## Cu2InAlS4 [I-4]
r2SCAN+rVV10 results
ΔHf: -0.80 eV atom⁻¹

## Al3SiCN3 [Pm]
HSE06 hybrid DFT results
ΔHf: -1.16 eV atom⁻¹

## La3Ni6Si2 [Im-3m]
r2SCAN meta-GGA results
ΔHf: -0.48 eV atom⁻¹

## Zn16GeSi15As16P16 [C2]
r2SCANh results
ΔHf: -0.35 eV atom⁻¹

## In4AsTe3 [I4/mmm]
r2SCAN+rVV10 results
ΔHf: -0.33 eV atom⁻¹

## Ag2GaAlSe4 [I-4]
r2SCAN+rVV10 results
ΔHf: -0.61 eV atom⁻¹

## Gd2GeB2O8 [Pbcn]
r2SCAN meta-GGA results
ΔHf: -2.97 eV atom⁻¹

## ScIn17Al6O36 [P1]
r2SCAN meta-GGA results
ΔHf: -2.28 eV atom⁻¹

## Li2Mg6Al [C2/m]
r2SCAN meta-GGA results
ΔHf: -0.03 eV atom⁻¹

## ScMg32Rh31Si32 [Cm], ISPIN = 1
r2SCAN meta-GGA results
ΔHf: -0.72 eV atom⁻¹

## PrIrAl6 [P4/mmm]
r2SCAN meta-GGA results
ΔHf: -0.58 eV atom⁻¹

## Ba6SnSbN2 [P-6m2]
r2SCAN meta-GGA results
ΔHf: -0.90 eV atom⁻¹

## Sc2TiPt3 [P4/mmm]
DFT (PBEsol) results
ΔHf: -1.06 eV atom⁻¹

## La2OSeF2 [R-3m]
r2SCAN meta-GGA results
ΔHf: -3.77 eV atom⁻¹

## HfNiBi [Pmma]
r2SCAN meta-GGA results
ΔHf: -0.39 eV atom⁻¹

## BaPd2Au3 [P6/mmm]
r2SCAN meta-GGA results
ΔHf: -0.55 eV atom⁻¹

## perovskite strontium ferrate(IV)
r2SCAN meta-GGA results
ΔHf: -2.28 eV atom⁻¹

## KMg2Cd2As3 [R-3m]
r2SCAN meta-GGA results
ΔHf: -0.60 eV atom⁻¹

## ordered Mg0.75Zn0.25Se [Pmn21]
r2SCAN meta-GGA results
ΔHf: -1.31 eV atom⁻¹

## Y3Pt4Si4 [Immm]
r2SCAN meta-GGA results
ΔHf: -1.17 eV atom⁻¹

## Fe7Co4Ga [P4/mmm]
r2SCAN meta-GGA results
ΔHf: -0.17 eV atom⁻¹

## CaZn8Fe3(PO4)8 [P-1]
r2SCAN+U results
ΔHf: -2.29 eV atom⁻¹

## CsSbClF3 [Pbca]
r2SCAN meta-GGA results
ΔHf: -2.45 eV atom⁻¹

## Ca2Ni12P7 [P-6]
r2SCAN meta-GGA results
ΔHf: -0.72 eV atom⁻¹